First-principles data

Task: estimate the LDA result for IrMo3 (Pm-3n) (+2% uniaxial strain along [111], other dimensions held).
Answer: density of states within about 0.2 eV of the Fermi energy 1.174 states/eV per atom

Q: What does MS2 give for CsGe2KPd (P-6m2)?
A: The volume per atom is 42 A^3/atom.

Task: estimate the PBEsol result for molybdenum sesquioxide (R-3c) (+1% uniaxial strain along [11-20]).
Answer: density of states within about 0.2 eV of the Fermi energy 0.160 states/eV per atom, E_strained − E_unstrained 1.000 meV/atom and σ (uniaxial, tension positive) 3.079 GPa

Task: estimate the PBEsol+SOC result for Hf2O8SnV (Cmm2).
Answer: magnetic moment 0.1 μB per atom

Q: What does HSE06 give for CoSn4 (Ccce)?
A: The density of states within about 0.4 eV of the Fermi energy is 0.293 states/eV per atom.

Q: What does evGW0@r²SCAN give for B3KS5 (P1) (-1.2% uniaxial strain along [010])?
A: The calculated band gap is 4.6 eV.

Task: estimate the HISS result for PtTa (Pmma) (remark: doubtful: the average over energy may be far from the value at the Fermi level itself, and can even change the other way).
Answer: density of states within about 0.2 eV of the Fermi energy 0.614 states/eV per atom

Q: What does r2SCAN give for ruthenium monoboride (P-6m2) (+1% biaxial strain in the (10-10) plane)?
A: The wavenumber of the lowest-lying optical phonon at the Brillouin zone centre (negative if imaginary) is 513.1 cm-1.